optB88-vdW//rev-vdW-DF2 run on Ti(NH)Br(a) → Ti(NH)(a) + Br(a) on TiN(100)-N/Ti (remark: this method puts whole depositions too far uphill) finished: reaction energy (each species adsorbed separately) = 1.38 eV
optB88-vdW//rev-vdW-DF2 run on ligand detachment step on Mo(111) (Mo((CH3)3CN)(N(CH3)2)* → (CH3)3CN* + Mo(N(CH3)2)*) (remark: this method puts whole depositions too far uphill) finished: reaction energy (each species adsorbed separately) = 0.49 eV
RPBE//rev-vdW-DF2 run on reaction Si2H6* + Br* → SiH3SiH2* + HBr* on Si-terminated ZrSi2(021) (axes c < a < b) (remark: not checked against measurements; a pose with a barely broken bond is lower) finished: reaction energy (each species adsorbed separately) = 0.57 eV
r2SCAN+rVV10//rev-vdW-DF2 run on the reaction Me-amd* + NH3* → HMe-amd* + NH2* on Ru(10-15), HMe-amd: N,N'-dimethylacetamidine, Me-amd: N,N'-dimethylacetamidinate (remark: not checked against measurements) finished: reaction energy (each species adsorbed separately) = -0.15 eV